Formula	System	Functional	Total IAO charge on the outer water molecules [e]
[Ni(C3H4N2)2(OH)(H2O)3]+ in aqueous media	octahedral, triplet, ligand bound by 2 ring N, protonated at ring N ×2; ligand, in any protonation state: imidazole	ωB97M-V/SMD//B3LYP-D4 with 12 explicit outer waters	0.10
[Cu(C4H4O5)(H2O)2]⁻(aq)	T-shaped, singlet, ligand bound by 1 carboxyl O, protonated at alcohol O; ligand, in any protonation state: L-malate	ωB97M-V/SMD//B3LYP-D4 with 12 explicit outer waters	-0.24
[La(C3H2O4)2(H2O)7]⁻(aq)	tricapped trigonal prismatic, singlet, ligand bound by 2 carboxyl O; ligand, in any protonation state: malonate	ωB97M-V/SMD//B3LYP-D4 with 12 explicit outer waters	-0.32
[Pt(C3H4N2)(OH)4(H2O)]⁰(aq)	octahedral, singlet, ligand bound by 1 ring N, protonated at ring N; ligand, in any protonation state: pyrazole	ωB97M-V/SMD//B3LYP-D4 with 12 explicit outer waters	-0.15
[WOF4(H2O)]⁻(aq)	doublet state, octahedral geometry	ωB97M-V/SMD//B3LYP-D4 with 12 explicit outer waters	-0.03
[VF2(OH)(H2O)3]⁰(aq)	spin-1 octahedral complex	ωB97M-V/SMD//B3LYP-D4 with 12 explicit outer waters	0.03